Computed values

CaY3Mn4O12 (Pm), at 600 K; r2SCAN+U (remark: metallic, and in good metals electrons carry most of the heat; the lattice part leaves out scattering by electrons, so may be too high); lattice thermal conductivity 2.9 W/(m K); isotopically pure lattice thermal conductivity 2.9 W/(m K); lattice thermal conductivity in 100 nm grains 2.6 W/(m K); lattice thermal diffusivity 0.82 mm²/s; isochoric heat capacity 3.53 MJ/(m³ K); heat capacity weighted anharmonic linewidth percent of frequency 5.4